We ran PBEsol ΔSCF on r²SCAN+rVV10 geometries on a C atom (in a molecule with no bond to the surface; bonded to 2 O and C) of intact adsorbed acetic acid on surface-hydroxylated (0001) α-Al<sub>2</sub>O<sub>3</sub> (areal density of bridging OH = 15.3 nm⁻²) (coverage 0.73 × 10¹⁴ cm⁻²) (remark: less sure, as electrons probably drifted into a level that the hole pulls down) and found that its C 1s XPS peak position on a binding-energy scale zeroed at the adsorbate-free surface's vacuum level and calibrated with one measured line is 293.48 eV. We ran HSE06-D3(BJ)//r²SCAN+rVV10 on the reaction OH* + AcOH → OAc* + H2O (AcOH = acetic acid) on m-ZrO<sub>2</sub>(-111) hydroxylated with 4.5 bridging OH nm⁻² (1.33 nm² supercell) (remark: not checked against measurements; the product isn't quite the equation's) and found that its reaction energy from the separated reactants to the adsorbed products is -1.67 eV and its reaction energy between isolated reactants and isolated products is -1.20 eV. When a Bi substitutional on As in AlAs is calculated with DD-RSH-CAM (remark: not converged with the cell's size; spin-orbit coupling matters here, and is left out), the charge-state transition level (1+/0) referenced to the VBM is 0.19 eV and the charge-state transition level (1+/0) under the CBM is 2.04 eV. We ran a collision-limit estimate on ωB97M-V//PBE0-D3(BJ) on the gas-phase reaction BaEt2 → BaEt + Et (remark: not checked against measurements) and found that its upper limit of log10 k∞ (k∞ in s⁻¹) at 200 °C is -1.7, its upper limit of log10 k∞ (k∞ in s⁻¹) at 300 °C is 2.0 and its upper limit of log10 k∞ (k∞ in s⁻¹) at 400 °C is 4.5. When the reaction HfCp2Cl2 → HfC10H10Cl* + Cl* (HfCp2Cl2 = dichlorobis(cyclopentadienyl)hafnium) on OH-terminated amorphous Ta<sub>2</sub>O<sub>5</sub> (4.7 OH nm⁻²) (surface cell area 1.27 nm², p = 10 Pa) is calculated with transition-state theory on HSE06-D3(BJ)//r²SCAN+rVV10 (remark: r2SCAN+rVV10 missed its lab check on sticking probabilities; one patch of a glass that a learned potential made; other bonds change too; the product can fall back, so it assumes a further step that takes 1 s; the slab has a lower form; with estimated vibrations), the common logarithm of the net per-site reaction rate in s⁻¹ at 150 °C, competition from other reactions ignored is 1.6, the common logarithm of the net per-site reaction rate in s⁻¹ at 250 °C, competition from other reactions ignored is 1.3, the common logarithm of the net per-site reaction rate in s⁻¹ at 350 °C, competition from other reactions ignored is 0.0 and the common logarithm of the net per-site reaction rate in s⁻¹ at 450 °C, competition from other reactions ignored is -2.0. We ran r²SCAN on r²SCAN+rVV10 geometries on an F atom (in C4F5; bonded to C; F-C 1.31 Å; one of 2 alike) of reacted hexafluorobutadiene (split into C4F5 (on N) and F (on Si)) on amorphous Si<sub>3</sub>N<sub>4</sub> surface with 4.3 NH<sub>2</sub> and 4.3 NH groups per nm² (coverage 0.86 × 10¹⁴ cm⁻²) (remark: one small patch, and a learned potential made the glass; the surface is metastable, as it has a lower form; other products may be lower) and found that its Bader charge on F in the ground state is -0.66 e, its Bader charge on core-ionised F, counting the hole's positive charge is 0.06 e and its ΔN<sub>Bader</sub> of the adsorbate (core-hole state minus ground state, overestimates charge transfer) is 0.14. We ran HSE06 ΔSCF on r²SCAN+rVV10 geometries on a C atom (bonded to H and 2 C) of intact adsorbed acetylacetone (enol) on fluorinated (-111) face of monoclinic-phase HfO<sub>2</sub> carrying 18.3 fluorine atoms per square nanometer (coverage 0.76 × 10¹⁴ cm⁻²) (remark: its lab check passed, but had no case like this; the surface is metastable, as it has a lower form; a bond of the surface opens) and found that its C 1s XPS peak position on a binding-energy scale zeroed at the adsorbate-free surface's vacuum level and calibrated with one measured line is 292.05 eV. We ran HSE06 on r²SCAN geometries on a Zn atom (bonded to 5 O; 2.32 Å from the defect) at an O vacancy (charge +2; the missing O was bonded to 3 Ga and 1 Zn; nearest metals Ga at 2.1 Å, Zn at 2.3 Å, Ga at 2.4 Å, Ga at 2.4 Å and Ga at 3.1 Å) in low-density amorphous structure of InGaZnO<sub>4</sub> at 5.53 grams per cubic centimetre (remark: such values missed their lab check; a learned potential made the glass; the sign means little, as η is near 1) and found that its ⁶⁷Zn quadrupolar coupling constant C_Q is 27.3 MHz. We ran rev-vdW-DF2 on CHCHCCHC* + O* → CCHCCHC* + OH* on Ni(111) and found that its stretched C-H bond length in the TS geometry (bond breaking) is 1.37 Å, its hydrogen-oxygen distance in the activated complex (bond being formed) is 1.27 Å, its magnitude of the imaginary frequency at the transition state in the rigid-slab approximation is 1576 cm-1, its q<sub>Bader</sub>(ads) at the TS is -1.74 e and its ZPVE correction to the forward barrier height is -0.16 eV. We ran r²SCAN+rVV10 on the reaction O-H* + SiH3(NiPr2) → O-SiH3* + HNiPr2 (first ligand exchange) on α-cristobalite SiO<sub>2</sub>(101) with single silanols (one OH per surface Si) at 4.9 per nm² (1.63 nm² surface cell) and found that its formed Si-O bond length in the final state (FS) is 1.63 Å. When an O atom (bonded to 4 In; 2.90 Å from the defect) at interstitial H (charge -1; as a hydroxyl; nearest metals In at 2.5 Å, In at 2.8 Å, In at 2.8 Å, Ga at 2.8 Å and Zn at 2.9 Å) in amorphous In-Ga-Zn oxide (In:Ga:Zn = 10:1:1) is calculated with LAK on r²SCAN geometries (remark: such values missed their lab check; a learned potential made the glass; it may ionize in a larger cell; metals trap two of the electrons, and in HSE06 such forms are almost never as stable as charge +1; includes a lasting rearrangement of the glass), the C_Q (e²qQ/h) of ¹⁷O is -2.48 MHz. When the band of the symmetric N-H stretch of hydrogen-bonded NH2 bonded to Al (one mode per cell) at the reacting site after the step N-H* + Hf(NMe2)4 → N-Hf(NMe2)3* + HNMe2 on NH<sub>2</sub>/H-terminated AlN(10-10) (one NH<sub>2</sub> on each surface Al, one H on each surface N) (cell area 0.9 nm²) is calculated with r²SCAN+rVV10 (remark: the product may have lower forms), the bond length averaged over the stretching bonds is 1.016 Å and the hydrogen-bonded H···N separation is 2.19 Å. When the gas-phase dissociative electron attachment e⁻ + SiMeF → SiMe + F⁻ is calculated with r²SCAN-D4//ωB97X-D3(BJ) (remark: not checked against measurements), the thermodynamic threshold (T = 0 K) is 2.92 eV. We ran r²SCAN+rVV10 on an isolated slab with 8 metal-atom layers built from bulk P21/c Hf<sub>0.5</sub>Zr<sub>0.5</sub>O<sub>2</sub> in the (011) orientation (alternating planes of hafnium and zirconium, subjected to a biaxial strain of +3%, pristine surfaces) (remark: not checked against measurements) and found that its surface formation energy (mean of both faces, relative to the equally strained crystal) is 1.75 J/m2, its energy relative to the unstrained bulk monoclinic (P21/c) phase is 602.6 meV per cation, its energy of the corresponding bulk at the same strain with respect to unstrained monoclinic (P21/c) bulk is 58.7 meV per cation and its magnitude of the vacuum-level offset between the two faces is 0.07 eV. We ran PBEsol ΔSCF on r²SCAN+rVV10 geometries on a Cl atom (bonded to Ti of the surface) of the adsorbed product of the step HfCl4 → HfCl3* + Cl* on bare TiN(100) (coverage 0.86 per nm²) (remark: not checked against measurements; the program warned about the relaxation's electronic state; the product may have lower forms) and found that its Cl 2p3/2 CLS vs. Hf-bonded Cl in gas-phase HfCl<sub>4</sub> (WF of the adsorbate-free surface added) is -5.21 eV. When the reaction NiPr<sub>2</sub>(g) + e⁻ → CH<sub>3</sub>CHNCH(CH<sub>3</sub>)<sub>2</sub>(g) + CH<sub>3</sub>⁻(g) (parent molecule: diisopropylaminyl radical) is calculated with r²SCAN-D4//ωB97X-D3(BJ) (remark: not checked against measurements), the thermodynamic threshold (T = 0 K) is 0.92 eV. When an O atom (bonded to 3 Ga; 2.91 Å from the defect) at an O vacancy (charge +2; the missing O was bonded to 3 Ga; nearest metals Ga at 2.1 Å, Ga at 2.6 Å, Ga at 2.7 Å, Ga at 3.1 Å and Ga at 3.4 Å) in amorphous indium-gallium oxide (1:5 In:Ga) is calculated with HSE06 on r²SCAN geometries (remark: such values missed their lab check; a learned potential made the glass; includes a lasting rearrangement of the glass), the C_Q (e²qQ/h) of ¹⁷O is 6.87 MHz. We ran transition-state theory on optB88-vdW//r²SCAN+rVV10 on H2O adsorbed on a full inhibitor layer of acetylacetone (enol) (bound by Hacac + OH* → C5H7O2* + H2O; 2.8 per nm²) on Cu<sub>2</sub>O(100) surface bearing 5.6 bridging OH groups per nm², representing the native oxide of copper (surface cell area 1.43 nm², p = 10 Pa) (remark: r2SCAN+rVV10 missed its lab check on layers' densities and losses) and found that its log₁₀ of the equilibrium fractional surface coverage of the undissociated molecule at 250 °C, reactions excluded is -7.8. We ran r²SCAN on titanium-doped HfO<sub>2</sub> in the polar Pca2_1 phase, Ti on 6.25% of cation sites (biaxially strained (-2%) (001) film, one Hf<sub>30</sub>Ti<sub>2</sub>O<sub>64</sub> special quasi-random supercell, monodomain state, direction 1 the long axis and direction 3 the polar axis, with P measured from fluorite) (remark: not checked against measurements) and found that its C11 is 458 GPa, its C22 is 424 GPa, its C33 is 436 GPa, its C23 is 152 GPa, its C13 is 134 GPa and its C12 is 192 GPa. When an intermediate of the gas-phase protolysis Mo(CH2CHCH2)Cp(CO)2 + HCl → MoCpCl(CO)2 + CH3CHCH2 (singlet spin state, no reacting bonds other than Mo–C (old) and H–C (new)) is calculated with ωB97X-D3(BJ), the H-C internuclear distance for the bond formed in going from reactants to products is 1.19 Å and the H-C Mayer bond order (bond formed by the reaction) is 0.66. We ran HSE on Sb on Ge's site in rutile GeO2 (P42/mnm) (charge +1) and found that its Sb self-force constant along the softest principal axis is 36.1 eV/Å², its on-site force constant of Sb along the intermediate principal axis is 40.8 eV/Å² and its on-site IFC of Sb (stiffest axis) is 58.3 eV/Å². When CH<sub>2</sub>C(O)O* + O* → CHC(O)O* + OH* on Rh(111) is calculated with harmonic transition-state theory on rev-vdW-DF2 (remark: this method missed its lab check on barriers), the log₁₀(k<sub>1</sub>/s⁻¹), forward step, per site with θ = 1 for each adsorbed reactant, T = 200 °C is -3.4, the log₁₀(k<sub>1</sub>/s⁻¹), forward step, per site with θ = 1 for each adsorbed reactant, T = 300 °C is -0.5, the log₁₀(k<sub>1</sub>/s⁻¹), forward step, per site with θ = 1 for each adsorbed reactant, T = 400 °C is 1.6 and the log10 of the site-normalized backward rate constant in s⁻¹ at unit coverages, 300 °C is 3.0. When scission of PtF<sub>6</sub>* into PtF<sub>5</sub>* and F* on the (011) face of PtSi terminated by Si (axes b < a < c) is calculated with RPBE//rev-vdW-DF2 (remark: it probably has a faster way to split; further bonds break past the saddle; the top lies below the separated reactants or products), the activation barrier relative to the adsorbed reactant is -0.01 eV and the TS energy vs. gas-phase reactant is -5.54 eV. When the band of the bend of SiH bonded to three Si (6 modes per cell) at the reacting site before the step Si-H* + Hf(NEtMe)4 → Si-Hf(NEtMe)3* + HNEtMe on H/Si(100)-(2×1) at 1 ML coverage (one H on each dimerized Si) (cell area 1.2 nm²) is calculated with r²SCAN+rVV10, the intensity-weighted harmonic frequency ΣI_iω_i/ΣI_i is 618 cm-1 and the vibrational wavenumber in the harmonic approximation with hydrogen exchanged for deuterium is 458 cm-1.